Simulation summary

A15 niobium stannide, As_{Nb}, sublattice concentration 1/24 by MS-B86bl (remark: doubtful: it includes the strain energy of another functional's geometry) → substitutional energy 0.0 eV
ordered In0.125Ga0.375Al0.5P (space group P1, #1), Pb_{Ga} (site 2 of 3), sublattice concentration 1/6 by r2SCAN → lattice parameter a 3.943 Å, cell length b 8.799 Å, c-axis length 10.42 Å, doped-site bond distance d_avg, averaged over the 4 nearest neighbours 2.663 Å, change in cell volume per atom 2.699 %
AuGaSe2 (space group P42/m, #84), (101) surface plane, 17.6 Å thick film by EV93 → calculated direct band gap 2.250 eV
Y2IrGa (space group P4/mmm), neutral Ir vacancy, 32-atom cell by PBEsol → density of states N(E) averaged over approximately EF ± 0.4 eV 0.531 states/eV per atom
V2TaNb2C5 (space group C2/m, #12) by PET-OMat-S (machine-learned potential) → G_Hill 173.6 GPa, polycrystalline Young's modulus (Hill) 429.2 GPa, νH 0.236, speed of sound (longitudinal, polycrystalline) 7.770 km s⁻¹, S-wave velocity of the polycrystalline material 4.566 km s⁻¹, Debye temperature (elastic) 687.1 K
YInSe2 (space group R3m, #160), (11-20) surface plane, 8.1 Å thick film by LDA → calculated direct band gap 1.548 eV
BaTlSb (space group P63mc, #186) by r2SCAN (remark: doubtful: it includes the strain energy of another functional's geometry) → E_form -0.8 eV atom⁻¹
Ge2ZnO2BrCl (space group P-1) by r2SCAN+rVV10 → E_form -1.2 eV atom⁻¹
Co4Ga3Ge (space group P4/mmm, #123) by PET-OMat-S (machine-learned potential) → E_form -0.2 eV atom⁻¹
Rb4ZnP2 (space group R-3m, #166) by PET-MAD-S 1.6 (machine-learned potential) → c44 4.74 GPa, frequency of the highest optical mode at Γ in the computed cell 417.6 cm-1, νH 0.319, speed of sound (longitudinal, polycrystalline) 2.944 km s⁻¹, S-wave velocity of the polycrystalline material 1.519 km s⁻¹, Debye temperature (elastic) 150.2 K
ZnSe (zinc(II) selenide) (space group R3m, #160), (11-20) surface plane, 6.0 Å thick film by PBEsol → surface formation energy 0.4 J m⁻² [measured: ZnSe (F-43m): surface energy 0.6 J/m² ((110) face, fracture energy, fracture experiments)]
CoSn4 (space group I41/acd, #142), (001) surface plane, 17.3 Å thick film by r2SCAN → work function Φ 4.5 eV
Ni3S2 (space group R32) by r2SCAN+rVV10 (remark: doubtful: it includes the strain energy of another functional's geometry) → E_form -0.5 eV atom⁻¹ [measured: formation enthalpy -216.3 kJ/mol (hexagonal, 298 K)]
V (vanadium metal), (0001) surface slab, thickness of about 11 Å, with substitution of the outermost V by Mn by HSE06 → work function Φ 4.5 eV
pyrochlore lanthanum stannate, K_{La}, sublattice concentration 1/8 by DD-RSH-CAM → calculated widest band gap in the vicinity of the Fermi level 2.974 eV, calculated E_gap (HOMO-LUMO) 1.651 eV, net spin magnetic moment per cell 2 μB, largest local magnetic moment (spin contribution) 0.515 μB [measured: undoped La2Sn2O7 (pyrochlore, Fd-3m): band gap 4.3 eV]
Pb2ZnReO6 (space group I4/m) by r2SCAN → density ρ 9.956 g/cm^3, ⟨dNN⟩ 2.079 Å, lattice parameter a 5.561 Å, c-axis length 8.220 Å, mean interatomic distance between lead and its 12 nearest neighbouring atoms 2.833 Å
ordered In0.25Ga0.75VO4 (space group C2, #5) by B1WC → calculated energy band gap 2.9 eV
U2N2Te (space group P-3m1), neutral U vacancy, 30-atom cell by HSE06 → density of states N(E) averaged over approximately EF ± 0.4 eV 0.232 states/eV per atom, spin polarization ratio near the Fermi energy 98.81 %, net spin magnetic moment per cell 18 μB, largest local magnetic moment (spin contribution) 1.617 μB
Sr9CaSi6 (space group C2/m) by HSEsol → density of states N(E) averaged over approximately EF ± 0.4 eV 0.382 states/eV per atom
La2AlSi (space group P21/m, #11), (110) surface plane, 10.0 Å thick film by LDA (remark: doubtful: it includes the strain energy of another functional's geometry) → surface formation energy 1.2 J m⁻²
TaNb4Se2S2 (space group C2/m, #12), V_{Se}^{0}, 27-atom cell, μi = μi(pure element) by r2SCAN+SOC (remark: doubtful: it includes the strain energy of another functional's geometry) → formation energy E_f 3.3 eV
Pd3Sn (space group I4/mmm, #139), H_{i}^{0}, simulation box of 32 atoms by OFR2 → density of states N(E) averaged over approximately EF ± 0.4 eV 0.385 states/eV per atom
Hf5Cu3 (space group P4/mmm), neutral Hf vacancy (site 3 of 3), 32-atom cell by r2SCAN → average displacement of first-nearest-neighbor atoms away from the defect site -0.096 Å, maximum change in position of a host atom 0.303 Å
Mo3Ni (space group Pm-3n, #223), V_{Mo}^{0}, Mo-rich environment, 32 atoms per supercell by HSE06 (remark: doubtful: it includes the strain energy of another functional's geometry) → formation energy E_f 3.0 eV
UHg2 (space group P6/mmm, #191), (10-10) surface plane, 8.8 Å thick film by HSEsol → density of states N(E) averaged over approximately EF ± 0.2 eV 0.546 states/eV per atom, spin polarization ratio near the Fermi energy -4.09 %, largest local magnetic moment (spin contribution) 2.769 μB
Mn3Ni (space group I4/mmm, #139), (100) surface plane, 3.5 Å thick film by AM05 → work function Φ 3.4 eV
BaNbP2O8 (space group C2/m, #12), Cl_{O} (site 2 of 3), sublattice concentration 1/24 by r2SCAN (remark: doubtful: the average over energy may be far from the value at the Fermi level itself, and can even change the other way) → density of states N(E) averaged over approximately EF ± 0.4 eV 0.484 states/eV per atom
Sc2HfSiO7 (space group Cm), Se substituting for O (site 3 of 5), 7.14% Se by HSE06 → lattice parameter a 7.291 Å, cell length b 8.221 Å, c-axis length 5.504 Å, average distance from the dopant site to its nearest neighbor 2.226 Å, change in cell volume per atom 7.199 %
TaSi (space group P213) by BEEF-vdW → E_form -0.4 eV atom⁻¹
delta-lithium metaaluminate, (110) surface plane, 9.6 Å thick film by PBEsol → ionization energy 5.7 eV
ScIn4GaN6 (space group Cm, #8), V_{In}^{0} (site 1 of 4), simulation box of 36 atoms by r2SCAN → calculated widest band gap in the vicinity of the Fermi level 0.543 eV, calculated E_gap (HOMO-LUMO) 0.543 eV
NiAg2Cu5 (space group R3m), Cd substituting for Ag (next to 6 Ag and 6 Cu), 12.5% Cd by r2SCAN (remark: doubtful) → spin polarization ratio near the Fermi energy -26.03 %, net spin magnetic moment per cell 1.559 μB, largest local magnetic moment (spin contribution) 0.449 μB